amorphous SiO2 with 4.1 OH per 100 Å² of surface, reaction O-H* + Si(NCO)4 → O-Si(NCO)3* + HNCO at a full inhibitor layer of (dimethylamino)trimethylsilane (bound by SiMe3(NMe2) + H* → SiC3H9* + C2H7N; 2.8 per nm²), less one molecule per cell,, lateral cell area 1.45 nm², under 10 Pa of gas / transition-state theory on ωB97M-V//r2SCAN+rVV10 (remark: not checked against measurements; one patch of a glass that a learned potential made; the slab has a lower form; with estimated vibrations) / log₁₀ of the net reaction rate per surface site (s⁻¹) at 150 °C, side reactions ignored -11.6 / log₁₀ of the net reaction rate per surface site (s⁻¹) at 250 °C, side reactions ignored -9.9 / log₁₀ of the net reaction rate per surface site (s⁻¹) at 350 °C, side reactions ignored -8.7
clean Cu(111) surface, reaction C12H28NSi* + H2 → SiMe2(nOct)(NMe2) + H* at a full inhibitor layer of (dimethylamino)dimethyl(octyl)silane (bound by SiMe2(nOct)(NMe2) → SiC12H28N* + ½ H2; 1.3 per nm²), lateral cell area 1.48 nm², under 10 Pa of gas / transition-state theory on r2SCAN+rVV10 (remark: this method missed its lab check on layers' densities and losses; crowded by its periodic images) / log₁₀ of the net reaction rate per surface site (s⁻¹) at 150 °C, side reactions ignored -1.4 / log₁₀ of the net reaction rate per surface site (s⁻¹) at 250 °C, side reactions ignored -0.5 / log₁₀ of the net reaction rate per surface site (s⁻¹) at 350 °C, side reactions ignored 0.1 / log₁₀ of the net reaction rate per surface site (s⁻¹) at 450 °C, side reactions ignored 0.5
amorphous HfO2 with 6.7 F per nm², reaction Hf(MeCp)2Me(OMe) → Hf(MeCp)2(OMe)* + Me* (Hf(MeCp)2Me(OMe) = methoxo(methyl)bis(methylcyclopentadienyl)hafnium), 1.19 nm² cell, gas at 10 Pa / transition-state theory on rev-vdW-DF2//r2SCAN+rVV10 (remark: this method missed its lab check on sticking probabilities; a lower path may exist; crowded by its periodic images; one patch of a glass that a learned potential made; the product can fall back, so it assumes a further step that takes 1 s; the slab has a lower form) / log₁₀ of the net reaction rate per surface site (s⁻¹) at 150 °C, side reactions ignored -4.8 / log₁₀ of the net reaction rate per surface site (s⁻¹) at 250 °C, side reactions ignored -6.3 / log₁₀ of the net reaction rate per surface site (s⁻¹) at 350 °C, side reactions ignored -7.9 / log₁₀ of the net reaction rate per surface site (s⁻¹) at 450 °C, side reactions ignored -9.0
clean (100)-oriented TiN surface, reaction RuO4 → RuO3* + O* at a full inhibitor layer of diethyl sulfide (bound by Et2S → C2H5S* + C2H5*; 2.2 per nm²), less one molecule per cell,, lateral cell area 1.78 nm², under 10 Pa of gas / transition-state theory on rev-vdW-DF2//r2SCAN+rVV10 (remark: not checked against measurements; from a constrained structure, not a true saddle; no saddle was found; other bonds change too; with estimated vibrations) / log₁₀ of the net reaction rate per surface site (s⁻¹) at 150 °C, side reactions ignored 4.3 / log₁₀ of the net reaction rate per surface site (s⁻¹) at 250 °C, side reactions ignored 4.3 / log₁₀ of the net reaction rate per surface site (s⁻¹) at 350 °C, side reactions ignored 4.2